Calculated properties

[rev-vdW-DF2] ordered CsPbCl0.5Br2.5 in No. 42, -0.8% biaxial strain in the (010) plane: directional harmonic mean hole mass ⟨1/mh*⟩⁻¹ = 0.234 m_e
[mBJ] WSiO4 in No. 119 (remark: doubtful): directional harmonic mean hole mass ⟨1/mh*⟩⁻¹ = 4.410 m_e